{"compound": "Hf2SbAsBi2", "space_group": "P4mm, tetragonal", "method": "HSE06 hybrid DFT", "remark": "doubtful", "electronic density of states near the Fermi level (within about 0.4 eV) [states/eV per atom]": 0.182}
{"compound": "WZrC2", "space_group": "P-6", "method": "r²SCAN+SOC", "electronic density of states near the Fermi level (within about 0.4 eV) [states/eV per atom]": 0.491}
{"compound": "W3TaHf4Si4", "space_group": "I-42m, tetragonal", "system": "-0.75% (001) biaxial strain", "method": "DFT (PBEsol)", "electronic density of states near the Fermi level (within about 0.4 eV) [states/eV per atom]": 0.474, "E_strained − E_unstrained [meV per atom]": 2.423, "half-trace of the in-plane stress tensor (compression negative) [GPa]": -3.236}
{"compound": "TaFeNi2", "space_group": "I4/mmm", "method": "HSE06 hybrid DFT", "electronic density of states near the Fermi level (within about 0.4 eV) [states/eV per atom]": 0.394, "spin polarisation near the Fermi level [%]": 1.33, "highest spin moment of any atom [Bohr magnetons]": 2.940}
{"compound": "STe2", "space_group": "Fmmm, orthorhombic", "method": "optB88-vdW", "remark": "doubtful", "electronic density of states near the Fermi level (within about 0.4 eV) [states/eV per atom]": 0.535}
{"compound": "Sn3In3Ni2Sr2", "space_group": "C2, monoclinic", "method": "AM05", "electronic density of states near the Fermi level (within about 0.4 eV) [states/eV per atom]": 0.438}
{"compound": "Zr4PbGe", "space_group": "Imma", "method": "DFT-LDA", "electronic density of states near the Fermi level (within about 0.4 eV) [states/eV per atom]": 0.791}
{"compound": "MnWPt10", "space_group": "C2/m", "method": "vdW-DF-cx", "remark": "not the ground state; doubtful", "electronic density of states near the Fermi level (within about 0.4 eV) [states/eV per atom]": 0.942}
{"compound": "W2Mo2Si7Ge", "space_group": "I4mm", "method": "r²SCAN+rVV10", "electronic density of states near the Fermi level (within about 0.4 eV) [states/eV per atom]": 0.106}
{"compound": "Hf5Ta3V4", "space_group": "I4mm", "method": "optB88-vdW", "electronic density of states near the Fermi level (within about 0.4 eV) [states/eV per atom]": 1.330}
{"compound": "PtCoMoTa", "space_group": "P-1, triclinic", "method": "HISS", "electronic density of states near the Fermi level (within about 0.4 eV) [states/eV per atom]": 0.356}
{"compound": "Al3Co2Si", "space_group": "Pn-3m, cubic", "method": "r2SCAN meta-GGA", "electronic density of states near the Fermi level (within about 0.4 eV) [states/eV per atom]": 0.607, "isotropic shear modulus μ (Hill approximation) [GPa]": 56.32, "modulus of elasticity (Hill average) [GPa]": 149.2, "Γ-point frequency of the computational cell's topmost phonon branch [cm-1]": 367.9, "mixing energy relative to CoSi2 and CoAl2 in the Fm-3m structure [meV per atom]": -12.43, "Poisson's ratio (Voigt–Reuss–Hill average)": 0.325}